{"formula": "ThRhGa", "sg": "P-62m", "case": "(10-10) surface, 18.4 Å film", "xc": "PET-OMat-S (machine-learned potential)", "surface energy [J m⁻²]": 1.27}
{"formula": "AgCuAs₂S₂", "sg": "Pmn2₁, no. 31", "case": "(100) surface, 5.7 Å film", "xc": "DFT-PBEsol", "surface energy [J m⁻²]": 0.37}
{"formula": "Cd₂P₃Cl", "sg": "C2/c, no. 15", "case": "(001) surface, 3.8 Å film", "xc": "DFT-PBE", "surface energy [J m⁻²]": 0.35}
{"formula": "PtNiGe₂", "sg": "Pmc2₁, no. 26", "case": "(010) surface, 6.1 Å film", "xc": "PET-OMat-S (machine-learned potential)", "surface energy [J m⁻²]": 1.44}
{"formula": "InAlGa₂S₆", "sg": "Cm, no. 8", "case": "(010) surface, 7.4 Å film", "xc": "PW91", "remark": "doubtful: it includes the strain energy of another functional's geometry", "surface energy [J m⁻²]": 0.45}
{"formula": "NaCl-type lutetium monobismuthide", "case": "(001) surface, 15.3 Å film", "xc": "DFT (LDA)", "remark": "doubtful: it includes the strain energy of another functional's geometry", "surface energy [J m⁻²]": 0.68}
{"formula": "GaAl₃N₃P", "sg": "P3m1, no. 156", "case": "(112̄0) surface, 4.9 Å film", "xc": "DFT-PBEsol", "remark": "doubtful: it includes the strain energy of another functional's geometry", "surface energy [J m⁻²]": 1.31}
{"formula": "AlNbO4", "sg": "Pnc2", "case": "(010) surface, 9.2 Å film", "xc": "DFT (LDA)", "remark": "doubtful: it includes the strain energy of another functional's geometry", "surface energy [J m⁻²]": 2.27}
{"formula": "lanthanum orthoantimonate (LaSbO₄)", "sg": "Pbcn, no. 60", "case": "(010) surface, 12.9 Å film", "xc": "DFT-PBEsol", "surface energy [J m⁻²]": 0.98}
{"formula": "NaNCO", "sg": "R3m, no. 160", "case": "(112̄0) surface, 6.9 Å film", "xc": "r²SCAN+rVV10", "remark": "doubtful: it includes the strain energy of another functional's geometry", "surface energy [J m⁻²]": 0.34}
{"formula": "TiMo", "sg": "Cmmm, no. 65", "case": "(010) surface, 9.2 Å film", "xc": "MACE-MPA-0 (machine-learned potential)", "surface energy [J m⁻²]": 2.16}
{"formula": "wurtzite cadmium(II) selenide", "case": "(101̄0) surface, 11.4 Å film", "xc": "DFT (r2SCAN)", "surface energy [J m⁻²]": 0.33}
{"formula": "fluorite-type barium difluoride", "case": "(111) surface, 10.9 Å film", "xc": "DFT (LDA)", "remark": "doubtful: it includes the strain energy of another functional's geometry", "surface energy [J m⁻²]": 0.42, "measured": "surface energy 0.28 J/m² ((111) face, extrapolated to 0 K, cleavage or contact angle)"}
{"formula": "HgCdSTe", "sg": "P3m1", "case": "(11-20) surface, 4.4 Å film", "xc": "DFT-PBEsol", "surface energy [J m⁻²]": 0.14}
{"formula": "Hg₂PBr", "sg": "R3m, no. 160", "case": "(112̄0) surface, 8.6 Å film", "xc": "DFT-PBE", "remark": "doubtful: it includes the strain energy of another functional's geometry", "surface energy [J m⁻²]": 0.02}
{"formula": "ordered Cd₀.₅Zn₀.₅Se", "sg": "P3m1, no. 156", "case": "(112̄0) surface, 4.1 Å film", "xc": "DFT-PBE", "remark": "doubtful: it includes the strain energy of another functional's geometry", "surface energy [J m⁻²]": 0.23}
{"formula": "TiNbGeSi₃", "sg": "C2, no. 5", "case": "(100) surface, 8.4 Å film", "xc": "PET-OMAD-S (machine-learned potential)", "surface energy [J m⁻²]": 1.92}
{"formula": "TiTaSi₂", "sg": "P6̄m2, no. 187", "case": "(112̄0) surface, 5.8 Å film", "xc": "MS2", "remark": "doubtful: it includes the strain energy of another functional's geometry", "surface energy [J m⁻²]": 2.14}
{"formula": "CsCl-type nickel monoaluminide", "case": "(110) surface, 12.3 Å film", "xc": "DFT-PBE", "surface energy [J m⁻²]": 1.59}
{"formula": "ordered Ga₀.₅Al₀.₅N", "sg": "P3m1, no. 156", "case": "(112̄0) surface, 4.7 Å film", "xc": "DFT-PBEsol", "surface energy [J m⁻²]": 2.23}
{"formula": "ilmenite-type lithium metaniobate", "case": "(101̄1) surface, 17.3 Å film", "xc": "MACE-MPA-0 (machine-learned potential)", "surface energy [J m⁻²]": 0.67}
{"formula": "CaF2-type cobalt disilicide", "case": "(111) surface, 15.3 Å film", "xc": "DFT-PBEsol", "surface energy [J m⁻²]": 1.71}
{"formula": "ordered PtGe₀.₅Si₀.₅", "sg": "Pmn2₁, no. 31", "case": "(100) surface, 3.7 Å film", "xc": "PET-OMat-S (machine-learned potential)", "surface energy [J m⁻²]": 0.83}
{"formula": "hexagonal Laves phase ZrOs₂", "case": "(101̄0) surface, 9.0 Å film", "xc": "DFT (LDA)", "remark": "doubtful: it includes the strain energy of another functional's geometry", "surface energy [J m⁻²]": 3.37}
{"formula": "Ta₂MoCo", "sg": "Fm3̄m, no. 225", "case": "(110) surface, 4.4 Å film", "xc": "DFT-PBEsol", "surface energy [J m⁻²]": 2.67}
{"formula": "indium mononitride (InN)", "sg": "F4̄3m, no. 216", "case": "(110) surface, 3.5 Å film", "xc": "PET-MAD-S 1.6 (machine-learned potential)", "surface energy [J m⁻²]": 1.27}
{"formula": "WC-type tantalum(IV) carbide", "case": "(112̄0) surface, 9.1 Å film", "xc": "DFT-PBE", "remark": "doubtful: it includes the strain energy of another functional's geometry", "surface energy [J m⁻²]": 2.57, "measured": "TaC (phase not stated): mean surface energy 1.29 J/m² (1373 K)"}
{"formula": "ordered GaP₀.₅As₀.₅", "sg": "P3m1, no. 156", "case": "(112̄0) surface, 7.9 Å film", "xc": "DFT (r2SCAN)", "remark": "doubtful: it includes the strain energy of another functional's geometry", "surface energy [J m⁻²]": 0.68}
{"formula": "WSiC₂", "sg": "P3m1, no. 156", "case": "(112̄0) surface, 7.7 Å film", "xc": "DFT-PBE", "remark": "doubtful: it includes the strain energy of another functional's geometry", "surface energy [J m⁻²]": 2.06}
{"formula": "ordered Ga₀.₅Al₀.₅P", "sg": "Pmn2₁, no. 31", "case": "(100) surface, 3.8 Å film", "xc": "rSCAN", "remark": "doubtful: it includes the strain energy of another functional's geometry", "surface energy [J m⁻²]": 0.73}
{"formula": "ordered Sn₀.₅Si₀.₅O₂", "sg": "Cmmm, no. 65", "case": "(010) surface, 9.7 Å film", "xc": "rigid-ion Morse (force field)", "surface energy [J m⁻²]": 2.02}
{"formula": "alpha′-Ag₃In", "sg": "Pm3̄m, no. 221", "case": "(111) surface, 12.2 Å film", "xc": "DFT-PBE", "surface energy [J m⁻²]": 0.57}